Computed values

YZrAs in No. 129
functional: r2SCAN
resistivity from phonons at 300 K (in the basal plane): 32.70 μΩ cm
resistivity from phonons at 300 K (along c): 151.3 μΩ cm
electron-phonon coupling constant λ: 0.440
electrons' mean free path at 300 K: 3.628 nm

Mo4InC2As in No. 187
functional: r2SCAN
remark: doubtful
resistivity from phonons at 300 K (in the basal plane): 53.97 μΩ cm
resistivity from phonons at 300 K (along c): 221.0 μΩ cm
electron-phonon coupling constant λ: 1.213
electrons' mean free path at 300 K: 1.639 nm

Pt3Al in No. 187
functional: PBEsol
resistivity from phonons at 300 K (in the basal plane): 4.811 μΩ cm
resistivity from phonons at 300 K (along c): 11.56 μΩ cm
electron-phonon coupling constant λ: 0.218
electrons' mean free path at 300 K: 15.34 nm

Sc3CoAl3Ga2 in P-62m
functional: r2SCAN
resistivity from phonons at 300 K (in the basal plane): 32.30 μΩ cm
resistivity from phonons at 300 K (along c): 23.95 μΩ cm
electron-phonon coupling constant λ: 0.247
electrons' mean free path at 300 K: 8.813 nm